DFT results

formula  space group  case  theory  remark  result  lab value
2H-SnS2  -  antimony on the tin site, 1-in-9 replacement  PBEsol+D3(BJ)  doubtful  net spin magnetic moment per cell 0.466 μB; maximum spin magnetic moment on a single atom 0.061 μB  -
zinc blende Si0.5Ge0.5 (110)  -  H-passivated thin film, t = 3.9 Å  PBE  -  calculated E_gap 2.16 eV  Si0.5Ge0.5 (alloy, amorphous): optical gap 1.45 eV (film, hydrogenated a-Si,Ge:H, about 50 at.% Ge, glow discharge, Tauc plot)
SnAsSe3  R-3  -  HSE06@PBE  -  calculated minimum direct band gap 0.830 eV  -
rock-salt LaSe  Fm-3m  (001) surface, 9.2 Å film  PBE  -  surface energy γ 0.45 J/m^2  -
Zr2N  P42/mnm  -  PBEsol  -  N(E) within ~0.2 eV of E_F 0.511 states/eV per atom  -
TaCuAl10  P-1  neutral C interstitial, 36-atom cell  PBEsol  -  N(E) within ~0.4 eV of E_F 0.405 states/eV per atom  -
TaTiO4  P21/c  -  r2SCAN+D3(BJ)-ATM  -  N(E) within ~0.4 eV of E_F 0.313 states/eV per atom; spin polarization P close to the Fermi level 72.44 %; maximum spin magnetic moment on a single atom 0.587 μB  -
Mg5ZnS2Se3Te  Pm  -  MACE-MPA-0 (machine-learned potential)  -  bulk modulus B_0 47 GPa  -